{"formula": "ion-pair production in the gas phase (e + ScCl3 → ScCl2⁺ + Cl⁻ + e)", "xc": "ωB97M-V//ωB97X-D3(BJ)", "remark": "not checked against measurements", "thermodynamic threshold (T = 0 K) [eV]": 8.68}
{"formula": "the gas-phase dissociative ionization e⁻ + BHF2 → BHF + F⁺ + 2 e⁻", "xc": "B2GP-PLYP-D3(BJ)//ωB97X-D3(BJ)", "remark": "not checked against measurements", "thermodynamic threshold (T = 0 K) [eV]": 24.72}
{"formula": "ion-pair production in the gas phase (e + GeO(OH) → Ge(OH)⁺ + O⁻ + e)", "xc": "B2GP-PLYP-D3(BJ)//ωB97X-D3(BJ)", "remark": "not checked against measurements", "thermodynamic threshold (T = 0 K) [eV]": 9.37}
{"formula": "gas-phase dissociative electron attachment e⁻ + (SiMe2O)3 → C5H15O3Si3 (SMILES C[Si]1O[Si](C)(C)O[Si](C)(C)O1) + CH3⁻", "case": "parent molecule: hexamethylcyclotrisiloxane", "xc": "B2GP-PLYP-D3(BJ)//ωB97X-D3(BJ)", "remark": "not checked against measurements", "thermodynamic threshold (T = 0 K) [eV]": 4.06}